Simulation summary

1. Ga$_{2}$Re$_{2}$YC (P4/mmm): DFT-HSE06 (remark: without LO-TO splitting) highest-frequency Γ mode without LO–TO splitting 580 1/cm
2. L12 Ni$_{3}$Cr: MACE-MPA-0 (machine-learned potential) (remark: without LO-TO splitting) highest-frequency Γ mode without LO–TO splitting 251 1/cm
3. SrLi$_{2}$GeSe$_{2}$S$_{2}$ (Fmm2): DFT-HSE06 (remark: without LO-TO splitting) highest-frequency Γ mode without LO–TO splitting 400 1/cm
4. La4AsPCl4 (C2/m): r2SCAN+D3(BJ) (remark: without LO-TO splitting) highest-frequency Γ mode without LO–TO splitting 277 1/cm
5. Nb$_{5}$CN$_{4}$ (P-6m2): MACE-MPA-0 (machine-learned potential) (remark: without LO-TO splitting) highest-frequency Γ mode without LO–TO splitting 548 1/cm
6. MnCa$_{2}$O$_{3}$ (P-3m1): rigid-ion Morse (force field) (remark: without LO-TO splitting) highest-frequency Γ mode without LO–TO splitting 596 1/cm
7. MgGa2Se4 (R-3m): rVV10 (remark: without LO-TO splitting) highest-frequency Γ mode without LO–TO splitting 297 1/cm
8. Ga3AlAs2Sb2 (P3m1), -3% biaxial strain in the (11-20) plane: DFT-r2SCAN (remark: without LO-TO splitting) highest-frequency Γ mode without LO–TO splitting 374 1/cm